DFT results

[PBEsol] BeZnCd4Se6 (space group Cm): transverse sound velocity v_t of the polycrystalline aggregate = 1.920 km s⁻¹, elastic Debye temperature θ_D = 220.1 K
[r2SCAN] BaAg2HfS4 (space group I222): transverse sound velocity v_t of the polycrystalline aggregate = 1.586 km s⁻¹, elastic Debye temperature θ_D = 180.7 K
[rigid-ion Morse (force field)] ordered Sr0.75Ca0.25O (space group P-43m): transverse sound velocity v_t of the polycrystalline aggregate = 1.304 km s⁻¹, elastic Debye temperature θ_D = 158.1 K
[PBEsol] BiAlS3 (space group P21/m): transverse sound velocity v_t of the polycrystalline aggregate = 2.129 km s⁻¹, elastic Debye temperature θ_D = 248.7 K